Calculated properties

Q: What does HSE06 give for orthorhombic Sc2InGaN4 in Amm2?
A: The volume is 13.9 Å³ per atom.

Q: What does PBEsol give for Co2PtPd in P4/mmm (+0.5% uniaxial strain along [001])?
A: The lattice constant a is 2.641 Å, the lattice constant c is 14.71 Å, the density is 13.57 g/cm³, the mean distance to the nearest neighbour is 2.617 Å, the shortest distance from Co to its first shell of neighbours is 2.613 Å and the longest distance from Co to its first shell of neighbours is 2.641 Å.

Task: estimate the B3LYP result for tetragonal Mg2Ge5ZnO8 in P4mm (at 0.5 GPa).
Answer: calculated band gap 1.76 eV

Task: estimate the GFN1-xTB (tight binding) result for orthorhombic W6SeS3 in Amm2.
Answer: volume 16.6 Å³ per atom